DFT results

Crystal & Space group & System & Method & Remark & Result \\
\hline
ordered ZnSe$_{0.5}$Te$_{0.5}$ & P$\bar{4}$m2 & -3.6% (001) biaxial strain, out-of-plane dimension fixed & Stillinger-Weber (force field) & - & strain energy per atom 42.62 meV per atom; average in-plane stress (σ$_{xx}$ + σ$_{yy}$)/2 (tensile > 0) -8.245 GPa \\
InAl2NAs2 & I-4m2 & +2% biaxial strain in the (001) plane & rSCAN & - & strain energy per atom 6.256 meV per atom; average in-plane stress (σ$_{xx}$ + σ$_{yy}$)/2 (tensile > 0) 2.712 GPa \\
hexagonal ZnS & - & (0001)-plane biaxial strain: +3% & PET-OMat-S (machine-learned potential) & - & strain energy per atom 15.64 meV per atom; average in-plane stress (σ$_{xx}$ + σ$_{yy}$)/2 (tensile > 0) 3.870 GPa \\
InNaSe$_2$ & R$\bar{3}$m & +3.6% (0001) biaxial strain, out-of-plane dimension fixed & PET-MAD-S 1.6+D3(BJ) (machine-learned potential) & - & strain energy per atom 22.54 meV per atom; average in-plane stress (σ$_{xx}$ + σ$_{yy}$)/2 (tensile > 0) 3.952 GPa \\
sphalerite ZnSe & - & (001)-plane biaxial strain: -1.5% & PET-MAD-S 1.6 (machine-learned potential) & - & strain energy per atom 2.532 meV per atom; average in-plane stress (σ$_{xx}$ + σ$_{yy}$)/2 (tensile > 0) -1.242 GPa \\
B$_2$AsSb & R3m & uniaxial strain ε = +1.5% along [0001] & PET-OMat-S+D3(BJ) (machine-learned potential) & - & strain energy per atom 2.623 meV per atom; uniaxial stress (tension positive) 3.700 GPa \\
TaKO$_3$ & Pm$\bar{3}$m & (001)-plane biaxial strain: +2.4% & PET-OMat-S (machine-learned potential) & - & strain energy per atom 19.72 meV per atom; average in-plane stress (σ$_{xx}$ + σ$_{yy}$)/2 (tensile > 0) 9.505 GPa \\
fcc Al & - & (001)-plane biaxial strain: +1.5% & GGA-PBEsol & doubtful: the k-mesh, or the interpolation on it, may be too coarse & strain energy per atom 4.697 meV per atom; average in-plane stress (σ$_{xx}$ + σ$_{yy}$)/2 (tensile > 0) 2.379 GPa \\
brucite-type H$_2$CdO$_2$ & - & (0001)-plane biaxial strain: -2.4% & r2SCAN+D3(BJ) & - & strain energy per atom 5.898 meV per atom; average in-plane stress (σ$_{xx}$ + σ$_{yy}$)/2 (tensile > 0) -3.905 GPa \\
ordered Mg$_{0.75}$Zn$_{0.25}$O & I4/mmm & (001)-plane biaxial strain: +3.6% & GGA-PBE & - & strain energy per atom 17.84 meV per atom; average in-plane stress (σ$_{xx}$ + σ$_{yy}$)/2 (tensile > 0) 7.788 GPa \\
alpha-quartz SiO$_2$ & - & (0001)-plane biaxial strain: -2.4% & BKS (force field) & - & strain energy per atom 4.442 meV per atom; average in-plane stress (σ$_{xx}$ + σ$_{yy}$)/2 (tensile > 0) -2.421 GPa \\
brucite MgH$_2$O$_2$ & - & (0001)-plane biaxial strain: +1% & DFT-LDA & - & strain energy per atom 0.905 meV per atom; average in-plane stress (σ$_{xx}$ + σ$_{yy}$)/2 (tensile > 0) 2.222 GPa \\
CdTi & P4/nmm & (001)-plane biaxial strain: +2% & rev-vdW-DF2 & doubtful & strain energy per atom 5.679 meV per atom \\
B2 CuPd & - & (110)-plane biaxial strain: -1.5% & PET-OMAD-S (machine-learned potential) & - & strain energy per atom 5.814 meV per atom; average in-plane stress (σ$_{xx}$ + σ$_{yy}$)/2 (tensile > 0) -4.982 GPa \\
Al$_3$P$_2$Sb & I$\bar{4}$m2 & +1.6% (001) biaxial strain, out-of-plane dimension fixed & PBE+D3 & - & strain energy per atom 5.810 meV per atom; average in-plane stress (σ$_{xx}$ + σ$_{yy}$)/2 (tensile > 0) 2.411 GPa \\
ordered Ge$_{0.75}$Si$_{0.25}$ & P3m1 & (0001)-plane biaxial strain: -1.5% & Tersoff (force field) & - & strain energy per atom 6.100 meV per atom; average in-plane stress (σ$_{xx}$ + σ$_{yy}$)/2 (tensile > 0) -3.035 GPa \\
ordered Sc$_{0.5}$Al$_{0.5}$N & P4/nmm & (001)-plane biaxial strain: +0.8% & r²SCAN & - & strain energy per atom 1.494 meV per atom; average in-plane stress (σ$_{xx}$ + σ$_{yy}$)/2 (tensile > 0) 3.197 GPa \\
fcc Pt & - & uniaxial strain ε = -1.6% along [110] & EAM (force field) & - & strain energy per atom 1.386 meV per atom; uniaxial stress (tension positive) -1.908 GPa \\
zinc-blende ZnO & - & (111)-plane biaxial strain: +1.5% & Tersoff (force field) & - & strain energy per atom 3.652 meV per atom; average in-plane stress (σ$_{xx}$ + σ$_{yy}$)/2 (tensile > 0) 3.317 GPa \\
layered lithium cobalt oxide & R$\bar{3}$m & (0001)-plane biaxial strain: -0.75% & GGA-PBEsol & - & strain energy per atom 1.367 meV per atom; average in-plane stress (σ$_{xx}$ + σ$_{yy}$)/2 (tensile > 0) -3.296 GPa \\
B$_2$NP & P$\bar{4}$m2 & uniaxially strained by +1% along [001], zero transverse strain & GFN1-xTB (tight binding) & - & strain energy per atom 1.254 meV per atom; uniaxial stress (tension positive) 4.509 GPa \\
B2NAs & P-4m2 & -1% biaxial strain in the (100) plane & PBE+D3(BJ) & - & strain energy per atom 3.246 meV per atom; average in-plane stress (σ$_{xx}$ + σ$_{yy}$)/2 (tensile > 0) -5.416 GPa \\
WC-type ZrTe & - & uniaxial strain ε = +2.4% along [0001] & r²SCAN & - & strain energy per atom 5.483 meV per atom; uniaxial stress (tension positive) 3.113 GPa \\
fcc Pd & - & +1.12% shear deformation between [110] and [001] & EAM (force field) & - & strain energy per atom 0.414 meV per atom; shearing stress (τ) 0.797 GPa \\
B3 AlP & - & +1.6% (110) biaxial strain, out-of-plane dimension fixed & r2SCAN+D3(BJ) & - & strain energy per atom 7.052 meV per atom; average in-plane stress (σ$_{xx}$ + σ$_{yy}$)/2 (tensile > 0) 3.391 GPa \\
Ni3Si & Pm-3m & +1.6% uniaxial strain along [111] & GFN1-xTB (tight binding) & - & strain energy per atom 0.754 meV per atom; uniaxial stress (tension positive) 0.705 GPa \\
ordered Ge$_{0.5}$Si$_{0.5}$C & R3m & (0001)-plane biaxial strain: +2% & GFN1-xTB (tight binding) & - & strain energy per atom 11.89 meV per atom; average in-plane stress (σ$_{xx}$ + σ$_{yy}$)/2 (tensile > 0) 7.539 GPa \\
rock-salt PbTe & Fm$\bar{3}$m & +1.5% (001) biaxial strain, out-of-plane dimension fixed & PET-OMat-S (machine-learned potential) & - & strain energy per atom 4.875 meV per atom; average in-plane stress (σ$_{xx}$ + σ$_{yy}$)/2 (tensile > 0) 1.408 GPa \\
zinc-blende CdTe & - & (001)-plane biaxial strain: -2.4% & Stillinger-Weber (force field) & - & strain energy per atom 8.013 meV per atom; average in-plane stress (σ$_{xx}$ + σ$_{yy}$)/2 (tensile > 0) -1.607 GPa \\
ordered In$_{0.5}$Ga$_{0.5}$N & P$\bar{4}$m2 & uniaxial strain ε = -1.2% along [001] & SevenNet-0 (machine-learned potential) & - & strain energy per atom 0.700 meV per atom; uniaxial stress (tension positive) -1.324 GPa \\
ordered AlAs$_{0.5}$Sb$_{0.5}$ & P$\bar{4}$m2 & uniaxially strained by +2.4% along [001], zero transverse strain & PET-OMat-S (machine-learned potential) & - & strain energy per atom 4.073 meV per atom; uniaxial stress (tension positive) 2.029 GPa \\
HfSiC$_2$ & P$\bar{4}$m2 & (001)-plane biaxial strain: -1% & rSCAN & - & strain energy per atom 2.673 meV per atom; average in-plane stress (σ$_{xx}$ + σ$_{yy}$)/2 (tensile > 0) -2.834 GPa \\